[r2SCAN+U] Sr3MgCoO6 (space group C2/c): mean electron mass = 6.90 m_e
[r²SCAN] Cs2Zn3ScF12 (space group R-3m): nearest neighbours (Zn–F) = 1.94 Å, nearest neighbours (Sc–F) = 2.02 Å, nearest neighbours (Cs–F) = 3.19 Å
[r²SCAN] Ca9In4H (space group I4/m): quadrupole coupling size (H) = 0.0031 MHz, highest NQR line (H) = 0.0023 MHz
[r²SCAN] Rh4Cu5 (space group I4/mmm): plasma frequency = 4.33 eV, rms Fermi velocity = 2.85 ×10⁵ m/s, resistivity times mean free path = 8.70 ×10⁻¹⁶ Ω m², lowest plasma frequency = 4.32 eV, highest plasma frequency = 4.34 eV, resistivity times mean free path along best axis = 8.11 ×10⁻¹⁶ Ω m²